Computed values

SevenNet-0 (machine-learned potential) predicts that SrNiPt in Imma has an E_form of -0.41 eV per atom.

DFT-PBE gives Sr2RuNbO6 in I4/m a net magnetization of 0.10 μB per atom.